Task: estimate the HSE06 on r2SCAN geometries result for an O atom (of a hydroxyl; neighbours Zn at 1.95 Å (which has 4 O), Zn at 2.11 Å (5 O), In at 2.35 Å (5 O); H at 0.972 Å; 0.97 Å from the defect) at interstitial H (charge -1; as a hydroxyl; nearest metals Zn at 2.4 Å, Zn at 2.5 Å, In at 2.7 Å, In at 2.8 Å and Ga at 3.2 Å) in a-InGaZnO4 (cooling rate 270 K/ps) (remark: such values missed their lab check; a learned potential made the glass; metals trap two of the electrons, and in HSE06 such forms are almost never as stable as charge +1).
Answer: quadrupole coupling C_Q of ¹⁷O -5.91 MHz and field-gradient asymmetry η 0.30